Simulation summary

With r²SCAN, we obtain for PbHf(BO3)2 (R-3) a ρ of 6.80 g/cm^3, an energy above the lowest-energy combination of other phases of -4 meV per atom and an E_coh of 6.59 eV atom⁻¹.

With r²SCAN, of the electrons alone, at long wavelengths, we obtain for AlTaO4 (C2/m, No. 12) an index of refraction of 1.910 and a birefringence δ of 0.087.

Calculations on Li8HfO6 (R-3) with r²SCAN, averaged at 300 K yield a mean hole effective mass mh* of 2.65 m_e.

With r²SCAN, we obtain for BeP2O6 (Aea2) an ε∞ of 2.06.

Calculations on KClF2 (P4/mmm, No. 123) with HSE yield a computed band gap of 4.4 eV.

Calculations on K2TiSe3 (C2/c, No. 15) with r²SCAN+rVV10 yield a ρ of 3.43 g/cm^3 and an E_coh of 3.92 eV atom⁻¹.

With r²SCAN, we obtain for RbNa4SnSb (R3m, No. 160) a cell volume per atom of 32 Å^3/atom.

Calculations on Sr2GaHf2N5 (P3m1) with r²SCAN yield a cell volume per atom of 14 Å^3/atom.

Calculations on Na2MgHgSb2 (P-4m2, No. 115) with r²SCAN yield a computed band gap of 0.1 eV.

Calculations on Ra2SrI6 (Immm, No. 71) with DD-r²SCANH with spin-orbit coupling yield a computed band gap of 5.5 eV.

Calculations on Zn3Mo4S8Cl6 (P312, No. 149) with an independent-particle absorption spectrum (r²SCAN+rVV10, shifted to HSE06's gap) yield a birefringence at 589 nm of 0.981, a refractive index at a wavelength of 589 nm of 3.14 and a computed absorption onset relative to the band gap of 0.00 eV.

Calculations on PaRu2P2 (P-3m1, No. 164) with PBEsol, Reuss's bound at 300 K yield a Reuss lower bound on the bulk modulus at T = 300 K from GGA-PBEsol of 195 GPa.

Calculations on ZrTaTe6 (P2_1/m, No. 11) with r²SCAN+rVV10 yield a cell volume per atom of 29 Å^3/atom.

Calculations on LiIr3 (Imm2, No. 44) with r²SCAN yield a ρph(300 K) along the most conductive axis of 9.07 uOhm cm, a resistivity anisotropy ρ_max/ρ_min of 2.53, a phonon-limited resistivity at 77 K from the Ziman formula (r2SCAN) of 2.28 uOhm cm, a r2SCAN relative temperature coefficient of the electron-phonon resistivity, d(ln ρ)/dT, at 300 K of 0.358 % per K, a τ_Drude (300 K, r2SCAN) of 8.8 fs and a Drude plasma frequency calculated with r2SCAN of 6.27 eV.

Calculations on Ca3AlN3 (P2_1/c, No. 14) with r²SCAN yield an ε∞ of 5.28, a lowest zone-center optical phonon frequency of 85 1/cm, a max. Gamma-point phonon frequency (incl. LO/TO splitting) of 742 1/cm and a mean infrared-active phonon frequency of 189 1/cm.

Calculations on ThHg2 (P6_3/mmc, No. 194) with isotropic Eliashberg theory in PBEsol yield a superconducting Tc within the isotropic approximation to Eliashberg theory of 0.0 K.